Simulation summary

According to LAK, Zr₃BN (space group R32) (lattice parameters set to Zr₃CN values) has a density of states within about 0.2 eV of the Fermi level of 0.487 states/eV per atom.
At the GGA-PBEsol level, InGaNSb (space group P2₁/m) shows a density of states within about 0.2 eV of the Fermi level of 0.258 states/eV per atom.
According to HSEsol, BaAuSn (space group P6₃/mmc) (biaxial ε_∥ = +0.75%, (112̄0) plane) has a density of states within about 0.2 eV of the Fermi level of 0.806 states/eV per atom, an energy relative to the unstrained cell of 0.221 meV/atom and a mean in-plane stress, positive in tension of 0.252 GPa.
At the r²SCAN level, LaCuIn₃ (space group I4mm) shows a density of states within about 0.2 eV of the Fermi level of 0.313 states/eV per atom, a Drude plasma energy (mean over directions) of 4.341 eV, a Drude plasma energy (in the basal plane) of 4.655 eV, a Drude plasma energy (along c) of 3.635 eV, a resistivity times mean free path, ρλ (mean over directions) of 20.20 10⁻¹⁶ Ω m² and a resistivity times mean free path, ρλ (in the basal plane) of 19.13 10⁻¹⁶ Ω m².
At the SG4 level, SrPdCuGe₂ (space group I4̄m2) (pressurized to 4 GPa) shows a density of states within about 0.2 eV of the Fermi level of 0.469 states/eV per atom.
At the GGA-PBEsol level, Sc₂SbP (space group P6₃/mmc) shows a density of states within about 0.2 eV of the Fermi level of 0.458 states/eV per atom, a shear modulus (Hill average) of 36.93 GPa, a Young's modulus (Hill average) of 96.68 GPa, an elastic constant C11 of 107.2 GPa, an elastic constant C12 of 55.01 GPa and an elastic constant C13 of 82.07 GPa.
At the HSE level, YTi₂Ge₂ (space group I4/mmm) shows a density of states within about 0.2 eV of the Fermi level of 0.628 states/eV per atom.
According to r²SCAN+rVV10, Ti₂InC MAX phase (biaxial ε_∥ = +2.4%, (101̄0) plane) has a density of states within about 0.2 eV of the Fermi level of 0.304 states/eV per atom.
According to vdW-DF3-opt1, CaZnGe (space group P6₃/mmc) has a density of states within about 0.2 eV of the Fermi level of 0.213 states/eV per atom.
According to rSCAN, Ti₂VAu (space group P4/mmm) (remark: doubtful: the average over energy may be far from the value at the Fermi level itself, and can even change the other way) has a density of states within about 0.2 eV of the Fermi level of 1.010 states/eV per atom.
According to HSE, Zr₃S₅Te (space group P3m1) has a density of states within about 0.2 eV of the Fermi level of 0.151 states/eV per atom.
At the SCAN level, RhAl₂In (space group I4̄m2) shows a density of states within about 0.2 eV of the Fermi level of 0.538 states/eV per atom and a mean Fermi velocity of 4.039 10⁵ m/s.
According to r²SCAN, Pd₃Si₂ (space group R3̄m) (biaxial ε_∥ = -1.2%, (0001) plane) has a density of states within about 0.2 eV of the Fermi level of 0.431 states/eV per atom and a mean in-plane stress, positive in tension of -2.994 GPa.
According to SCAN, TiPdCu₂ (space group Pmmn) has a density of states within about 0.2 eV of the Fermi level of 0.579 states/eV per atom.
At the BEEF-vdW level, Cd₃Pt₄Li (space group I4/mmm) (lattice parameters set to Cd₃Pt₄In values) shows a density of states within about 0.2 eV of the Fermi level of 0.343 states/eV per atom.
According to optB88-vdW, MgScCu₂ (space group P6₃/mmc) has a density of states within about 0.2 eV of the Fermi level of 0.763 states/eV per atom.
According to HSEsol, WMoAl₂ (space group Pm) has a density of states within about 0.2 eV of the Fermi level of 0.405 states/eV per atom.
At the MN15-L level, VMnGa (space group I4mm) shows a density of states within about 0.2 eV of the Fermi level of 0.929 states/eV per atom and a mean Fermi velocity of 2.481 10⁵ m/s.
According to AM05+U, LuMn₂Sb₂ (space group P3̄m1) has a density of states within about 0.2 eV of the Fermi level of 0.705 states/eV per atom and a largest spin moment on one atom of 3.373 μB.
At the optB88-vdW level, ScO₂ (space group P1̄) shows a density of states within about 0.2 eV of the Fermi level of 0.329 states/eV per atom.
At the HSE12s level, AlB2-type ScB₂ shows a density of states within about 0.2 eV of the Fermi level of 0.226 states/eV per atom and a mean Fermi velocity of 7.313 10⁵ m/s.
According to rVV10, Fe3PdC (space group Pm-3m) has a density of states within about 0.2 eV of the Fermi level of 1.163 states/eV per atom, a spin polarisation near the Fermi level of -32.99 % and a largest spin moment on one atom of 2.106 μB.
At the r²SCAN level, Ru₃As₂ (space group P3̄m1) shows a density of states within about 0.2 eV of the Fermi level of 0.568 states/eV per atom.
At the PBEsol+SOC level, TiRh3In2 (space group P4/mmm) shows a density of states within about 0.2 eV of the Fermi level of 0.500 states/eV per atom.
At the vdW-DF3-opt2 level, WAuNi₂ (space group I4̄m2) shows a density of states within about 0.2 eV of the Fermi level of 0.814 states/eV per atom and a mean Fermi velocity of 2.593 10⁵ m/s.
At the HSE06+D3(BJ) level, Pt₃TeSSe₄ (space group P3m1) (biaxial ε_∥ = +1%, (0001) plane) (remark: doubtful: it relaxed to a cell whose proportions differ from the given one's by over 8%) shows a density of states within about 0.2 eV of the Fermi level of 0.227 states/eV per atom, an energy relative to the unstrained cell of 2.648 meV/atom and a mean in-plane stress, positive in tension of 2.135 GPa.
According to HSE, In₂S (space group Cmcm) (biaxial ε_∥ = -3%, (001) plane) has a density of states within about 0.2 eV of the Fermi level of 0.159 states/eV per atom and a mean in-plane stress, positive in tension of -4.548 GPa.
At the r²SCAN+rVV10 level, Ta₂CrMn₂Re (space group C2/m) (remark: doubtful) shows a density of states within about 0.2 eV of the Fermi level of 0.778 states/eV per atom, a spin polarisation near the Fermi level of 27.56 % and a largest spin moment on one atom of 2.523 μB.
At the GGA-PBEsol level, Lu₂AgC (space group R3̄m) shows a density of states within about 0.2 eV of the Fermi level of 0.828 states/eV per atom, a mean Fermi velocity of 3.368 10⁵ m/s, a shear modulus (Hill average) of 41.55 GPa, a Young's modulus (Hill average) of 107.7 GPa, an elastic constant C11 of 155.9 GPa and an elastic constant C12 of 43.84 GPa.
At the HISS level, VMo₃Ru₄ (space group P6̄m2) shows a density of states within about 0.2 eV of the Fermi level of 0.649 states/eV per atom, a spin polarisation near the Fermi level of 4.20 % and a largest spin moment on one atom of 2.110 μB.
At the WC level, Ba₂Cu₃S₅ (space group Cmmm) (biaxial ε_∥ = +3%, (001) plane) shows a density of states within about 0.2 eV of the Fermi level of 0.504 states/eV per atom, an energy relative to the unstrained cell of 22.01 meV/atom and a mean in-plane stress, positive in tension of 4.724 GPa.
According to rSCAN, ScIr2Ga (space group Fm-3m) (+1% biaxial strain in the (110) plane) has a density of states within about 0.2 eV of the Fermi level of 0.106 states/eV per atom.